First-principles data

oxygen vacancy in amorphous InGaZnO<sub>4</sub>; DD-PBE0 + transition-state theory with r²SCAN prefactors (remark: a learned potential made the glass; not checked against measurements); standard deviation over samples of the activation energy of the defect's diffusivity (charge +2, 100 to 400 °C) 0.16 eV